With r2SCAN+U, we obtain for Tl₂InNpBr₈ (#10) a formation energy of -1.28 eV/atom.

With r2SCAN+U, we obtain for TlCuFeF₆ (#5) a formation energy of -2.21 eV/atom.

Calculations on Fr₂NaCmF₆ (#225) with r2SCAN yield a formation energy of -3.43 eV/atom.

Calculations on Ca8IrIn2 (C2/m) with r2SCAN yield a formation energy of -0.35 eV/atom.

Calculations on Na₅TlBr₆ (#12) with r2SCAN+rVV10 yield a formation energy of -1.63 eV/atom.

With r2SCAN, we obtain for CuTa₄Se₈ (#194) a formation energy of -0.86 eV/atom.

With r2SCAN, we obtain for La2CuZn5 (Cmcm) a formation energy of -0.31 eV/atom.

Calculations on Sr₂Ag₇ (#63) with r2SCAN yield a formation energy of -0.20 eV/atom.

With r2SCAN+rVV10, we obtain for Ca₂Zn₂I (#194) a formation energy of -0.76 eV/atom.

With r2SCAN, we obtain for ordered ScHf₀.₅Ti₁.₅N₃ (#12) a formation energy of -2.02 eV/atom.

Calculations on Na₂SiS₃ (#14) with r2SCAN yield a formation energy of -1.19 eV/atom.

With r2SCAN+U, we obtain for KCo(SeO4)2 (C2/m) a formation energy of -1.10 eV/atom.

With r2SCAN+U, we obtain for Sr₂SmCu₂NbO₈ (#140) a formation energy of -2.68 eV/atom.

With r2SCAN, we obtain for CaPt2Si4 (Pnma) a formation energy of -0.62 eV/atom.

With r2SCAN, we obtain for Sr₂MgZn₄Sn₃ (#115) a formation energy of -0.40 eV/atom.

With r2SCAN+rVV10, we obtain for RbLi3Np2S6 (C2/m) a formation energy of -1.62 eV/atom.

Calculations on SrPd₂Zn₄ (#136) with r2SCAN yield a formation energy of -0.50 eV/atom.

With r2SCAN, we obtain for HfZn₁₆ (#63) a formation energy of -0.07 eV/atom.

Calculations on SrPd₂Zn₃ (#63) with r2SCAN yield a formation energy of -0.54 eV/atom.

With r2SCAN, we obtain for SrGa₄S₇ (#31) a formation energy of -1.10 eV/atom.

Calculations on Fr₂RbAgF₆ (#225) with r2SCAN yield a formation energy of -2.32 eV/atom.

With r2SCAN, we obtain for Yb₄Ni₆Al₂₃ (#12) a formation energy of -0.50 eV/atom.

With r2SCAN, we obtain for SrPt(SO₄)₂ (#12) a formation energy of -1.67 eV/atom.

Calculations on K2Mn(PO4)2 (P-3) with r2SCAN+U yield a formation energy of -2.38 eV/atom.

Calculations on C₉H₇N₃ (#2) with r2SCAN+rVV10 yield a formation energy of 0.11 eV/atom.

With r2SCAN, we obtain for Zr₅Zn (#12) a formation energy of -0.04 eV/atom.

With r2SCAN+rVV10, we obtain for Rb2SiBr6 (Fm-3m) a formation energy of -1.35 eV/atom.

With r2SCAN, we obtain for NaSr₂TeO₆ (#14) a formation energy of -2.12 eV/atom.

With r2SCAN+U, we obtain for Sr₂CaMnO₆ (#6) a formation energy of -2.46 eV/atom.

With r2SCAN, we obtain for SrCo2N2 (Ibam) a formation energy of -0.35 eV/atom.

With r2SCAN, we obtain for Mg₃RhAu (#63) a formation energy of -0.47 eV/atom.

With r2SCAN, we obtain for RhPd₅Au₆ (#71) a formation energy of -0.03 eV/atom.